crystal & symmetry & system & functional & remark & specific surface energy [J/m²] \\
\hline
Hf$_2$InN & R3m, rhombohedral & (11-20) face, thickness t = 9.6 Å & DFT-r2SCAN & - & 1.8 \\
TiNbMo & P3m1 & (11-20) surface, 8.9 Å film & DFT-HSE06 & doubtful: it includes the strain energy of another functional's geometry & 2.4 \\
Zr$_2$ZnAl & Amm2, orthorhombic & (0 1 0) face, thickness t = 5.0 Å & MACE-MPA-0 (machine-learned potential) & - & 1.6 \\
AuInTe$_2$ & I-42m, tetragonal & (0 0 1) face, thickness t = 20.7 Å & DFT-PBEsol & - & 0.1 \\
SnSi8C & R3m & (11-20) surface, 5.6 Å film & DFT-HSE06 & doubtful: it includes the strain energy of another functional's geometry & 0.9 \\
AlSiO3 & P-31m & (10-10) surface, 8.2 Å film & vdW-DF3-opt2 & doubtful: it includes the strain energy of another functional's geometry & 1.6 \\
MgCo$_3$Al$_2$ & P4/mmm, tetragonal & (1 1 0) face, thickness t = 4.0 Å & DFT-HSE06 & doubtful: it includes the strain energy of another functional's geometry & 1.0 \\
Ca4PbTe5 & I4/mmm & (001) surface, 15.8 Å film & DFT (LDA) & doubtful: it includes the strain energy of another functional's geometry & 0.5 \\
KHgTlTe & F-43m & (110) surface, 5.7 Å film & DFT-PBEsol & doubtful: the cells may differ in a second way, such as a distortion that only some of them made, so their differences needn't come from the stated change & 0.2 \\
CoCu & R-3m, rhombohedral & (11-20) face, thickness t = 7.4 Å & PET-OMat-S (machine-learned potential) & - & 2.1 \\
Ti2TaMo6 & C2/m & (001) surface, 8.2 Å film & vdW-DF2 & doubtful: it includes the strain energy of another functional's geometry & 2.4 \\
KLiS & P4/nmm, tetragonal & (1 0 0) face, thickness t = 12.8 Å & r2SCAN+rVV10 & doubtful: it includes the strain energy of another functional's geometry & 0.6 \\
Sr$_3$Mg$_2$Al$_4$ & C2/m, monoclinic & (0 1 0) face, thickness t = 9.6 Å & BEEF-vdW & doubtful: it includes the strain energy of another functional's geometry & 0.7 \\
CaYZn$_4$ & Immm, orthorhombic & (1 0 0) face, thickness t = 8.8 Å & DFT-r2SCAN & - & 1.2 \\
Nb$_3$V$_4$Sn$_2$ & P-3m1, trigonal & (11-20) face, thickness t = 9.0 Å & DFT-PBEsol & - & 2.1 \\
SrPdNiSb$_2$ & P4/nmm, tetragonal & (1 0 0) face, thickness t = 4.5 Å & SevenNet-l3i5 (machine-learned potential) & - & 0.5 \\
Ti$_4$AlSb & C2/m, monoclinic & (1 1 0) face, thickness t = 13.6 Å & r2SCAN+SOC & - & 2.1 \\
Ba$_4$Ag$_2$N & P2$_1$/m, monoclinic & (0 1 0) face, thickness t = 3.8 Å & DFT-PBEsol & doubtful: the cells may differ in a second way, such as a distortion that only some of them made, so their differences needn't come from the stated change & 0.4 \\
Co$_3$Zn & P4/mmm, tetragonal & (1 1 0) face, thickness t = 5.3 Å & DFT-r2SCAN & - & 2.1 \\
ZrCuSi$_2$ & P4/nmm, tetragonal & (1 0 0) face, thickness t = 7.4 Å & DFT-PBEsol & - & 2.1 \\
ordered Mg$_{0.5}$Zn$_{0.5}$S & Pmc2$_1$, orthorhombic & (0 1 0) face, thickness t = 20.3 Å & PET-OMAD-S+D3(BJ) (machine-learned potential) & - & 0.8 \\
NiCuIn$_4$ & P4/mmm, tetragonal & (1 0 1) face, thickness t = 3.6 Å & DFT-PBEsol & - & 0.8 \\
ordered Zr$_{2.5}$Ti$_{0.5}$Zn$_2$ & P4/mmm, tetragonal & (1 1 0) face, thickness t = 9.2 Å & DFT-r2SCAN & - & 1.7 \\
SrNbIr & P4/nmm, tetragonal & (1 0 0) face, thickness t = 11.3 Å & PET-OMat-S (machine-learned potential) & - & 1.1 \\
SrRh$_2$Sn$_2$ & P4/nmm, tetragonal & (1 0 0) face, thickness t = 6.8 Å & DFT-HSE06 & doubtful: it includes the strain energy of another functional's geometry & 1.0 \\
orthorhombic cobalt diselenide & - & (0 1 0) face, thickness t = 8.6 Å & DFT-r2SCAN & - & 0.5 \\
Sc$_4$ZrRu$_5$ & P4/mmm, tetragonal & (1 1 0) face, thickness t = 4.5 Å & DFT (LDA) & doubtful: it includes the strain energy of another functional's geometry & 2.3 \\
Zr$_2$Ta$_2$Rh & I4/mmm, tetragonal & (1 1 0) face, thickness t = 7.0 Å & vdW-DF-C09 & doubtful: it includes the strain energy of another functional's geometry & 2.5 \\
Ti3FeN & Cmcm & (110) surface, 8.6 Å film & r2SCAN+rVV10 & - & 2.7 \\
Sc3Pt2In & P4/mmm & (101) surface, 12.6 Å film & HISS & doubtful: it includes the strain energy of another functional's geometry & 1.5 \\
CrSnO$_4$ & I-4m2, tetragonal & (1 0 0) face, thickness t = 5.7 Å & DFT-HSE06 & doubtful: it includes the strain energy of another functional's geometry & 0.9 \\
CuInSn$_2$ & P4/mmm, tetragonal & (1 1 0) face, thickness t = 9.1 Å & r2SCAN+SOC & - & 0.3 \\